Task: estimate the r2SCAN+rVV10 result for OH on pristine TiN(111) with an outermost Ti layer (coverage 1.08 per nm², intact) (remark: the slab's magnetism is unchecked; the slab's magnetism is probably much exaggerated; at best metastable, as a reacted form is lower in r2SCAN+rVV10).
Answer: deformation energy of the surface 0.03 eV, deformation energy of the adsorbate 0.01 eV, interaction energy of the deformed adsorbate and surface -5.72 eV, nonlocal dispersion term of the adsorption energy -0.12 eV, zero-point energy change on adsorption 0.14 eV and highest harmonic wavenumber of the adsorbate 3819 cm-1

Q: What does r2SCAN+rVV10 give for Sm-doped antipolar orthorhombic Pbca ZrO<sub>2</sub> with 12.5% Sm on the cation sites and 3.12% charge-compensating O vacancies on the O sites (stress-free, one quasi-random Zr28Sm4O62 cell) (remark: not checked against measurements; a more distorted form of the stress-free polar phase is lower)?
A: The energy relative to the polar Pca21 phase is -17.9 meV per formula unit.

Task: estimate the PBEsol + defect scattering theory result for interstitial nitrogen in ditantalum silicide [I4/mcm] (remark: not checked against measurements; spin-orbit coupling would change it).
Answer: residual resistivity in the dilute limit (averaged over directions) 38.5 μΩ cm per at.%

Task: estimate the harmonic transition-state theory on optB88-vdW//rev-vdW-DF2 result for the Co(0001) surface step *Co(acac)2 → *Co(CH<sub>3</sub>C(O)CHC(CH<sub>2</sub>)O)(acac) + *H (acac: acetylacetonate) (remark: the same calculation in rev-vdW-DF2 missed its lab check on barriers; it probably has a faster way to split).
Answer: log10 of the forward rate constant in s⁻¹ (200 °C) 9.4, log10 of the forward rate constant in s⁻¹ (300 °C) 9.9, log10 of the forward rate constant in s⁻¹ (400 °C) 10.4, log10 of the backward rate constant in s⁻¹ (300 °C, per site at unit coverages) 6.7 and log10 of the reaction probability per collision from the gas (300 °C) 0.0